Calculated properties

* indium arsenide, substitutional Rh on the In site: DD-RSH-CAM (remark: spin-orbit coupling matters here, and is left out; less sure for a partly filled d or f shell; a lower state may be missing; this method missed its lab check) (0/1+) donor level above the valence band 0.33 eV, donor ionization energy (0/1+) 0.21 eV
* a-InGaZnO₄ with a surface OH coverage of 6.9 per nm², reaction HfCl4 → HfCl3* + Cl* at a full inhibitor layer of (dimethylamino)trimethylsilane (bound by SiMe3(NMe2) + H* → SiC3H9* + C2H7N; 3.4 per nm²), 1.16 nm² cell, gas at 10 Pa: transition-state theory on rev-vdW-DF2//r²SCAN+rVV10 (remark: not checked against measurements; from a constrained structure, not a true saddle; one patch of a glass that a learned potential made; the slab has a lower form; with estimated vibrations) log10(k/s⁻¹) from the adsorbed state at 250 °C -4.2
* cubic indium oxide, F interstitial adjacent to substitutional N on the O site, charge -1, spin 1/2, about C1 symmetry, nucleus: N with 3 In at 2.13 to 2.19 Å, part of the defect and with the most spin: HSE (remark: a lower, rearranged state exists) PAW-sphere p spin population of the atom 0.531 electrons
* the gas-phase dissociative ionization e⁻ + MoO2(NEtMe) → MoO2⁺ + NEtMe + 2 e⁻: B2GP-PLYP-D3(BJ)//ωB97X-D3(BJ) (remark: not checked against measurements; spin-contaminated) thermodynamic threshold energy at 0 K 12.62 eV
* cubic diamond (carbon), substitutional In, in its lowest form at each charge: DD-r²SCAN charge-state +1 relaxation volume, Fermi level pinned to the valence band edge 15.9 Å^3, relaxation volume for q = +1, EF at the CBM 16.7 Å^3, strain derivative of the defect formation energy, dE_f/dε, for biaxial tension in the (001) plane, q = +1, EF at the VBM -830 meV/%, minimum ∂E_form/∂ε over orientations, uniaxial tension along [110] with lateral relaxation, charge state +1, Fermi level at Ev -452 meV/%, strain coefficient of the formation energy (tension positive) for uniaxial loading along [110] with free lateral relaxation, most positive over orientations, charge +1, Fermi level at EV -370 meV/%
* interstitial oxygen at the asymmetric Σ27 grain boundary (1 4̄ 1)/(1̄1 4̄ 5) in body-centred cubic molybdenum (35.4° misorientation), site ranked 46 of 87 from the most stable by a learned potential, 0.79 solute atoms per nm²: GGA-PBEsol (remark: not checked against measurements; the solute changed the boundary's structure) segregation energy, E_seg = E(segregated) − E(most stable site in bulk Mo) -1.72 eV
* a-TiO₂ with a surface OH coverage of 4.1 per nm², reaction O-H* + HfCl4 → O-HfCl3* + HCl at a full inhibitor layer of butylphosphonic acid (bound by BuPO3H2 + OH* → PC4H10O3* + H2O; 3.4 per nm²), 1.46 nm² cell: optB88-vdW//r²SCAN+rVV10 (remark: not checked against measurements; a surface atom is drawn up, over an unknown barrier; from a constrained structure, not a true saddle; one patch of a glass that a learned potential made) energy of the transition state with respect to the separated reactants 1.52 eV, ETS − EIS, with the adsorbed state as initial state (IS) 3.09 eV, ΔETS, inhibited minus uninhibited surface, each at its best site 2.90 eV
* amorphous In-Ga-O with In:Ga = 1:5, Ga atom (bonded to 6 O; 3.35 Å from the defect) at interstitial H (charge +1; as a hydroxyl; nearest metals In at 2.4 Å, Ga at 2.5 Å, In at 2.6 Å, Ga at 3.0 Å and Ga at 3.4 Å): HSE06 on r²SCAN geometries (remark: such values missed their lab check; a learned potential made the glass) C_Q (e²qQ/h) of ⁷¹Ga -11.2 MHz
* antipolar Pbca-HfO₂ with 3.12% of the host cations replaced by scandium and 3.12% by tantalum, stress-free, one quasi-random Hf30ScTaO64 cell: r²SCAN (remark: not checked against measurements) total energy difference with respect to the polar Pca2_1 polymorph -15.7 meV per formula unit
* adsorbed BF₃ on alpha-cristobalite SiO₂(101), 4.9 single SiOH/nm², coverage 0.61 per nm², intact: RPBE-D3//r²SCAN+rVV10 (remark: the same calculation in r2SCAN+rVV10 missed its lab check) adsorbate binding energy Eb (more negative = stronger binding) -0.37 eV
* oxidative attack of Br₂ on the Ga–Sb bond of the GaCl₂(H₂O)–SbH₂ cluster model of GaSb in water, 3 further explicit waters, etchant at 1 mol/L, multistep oxidation: ωB97M-V/C-PCM//B3LYP-D4 (remark: this method missed its lab check; no saddle was found, so a constrained structure stands in for it; in ωB97M-V/SMD it lies below a neighboring minimum, so is no barrier from that side; includes the metal's uptake of water; the metal may hold too few waters) Gibbs energy of the first transition state relative to the separated reactants (Sb-Br forms and Br-Br breaks, 25 °C) 4.3 kJ/mol
* cubic nickel disilicide [#225], (3 1 1) surface, outer planes as cut: Si/Ni/Si/Si at depths of 0.0/0.4/0.8/1.6 Å: rev-vdW-DF2 (remark: not checked against measurements; in this method the crystal is unstable against its neighbouring phases) surface energy per unit area 1.41 J m-2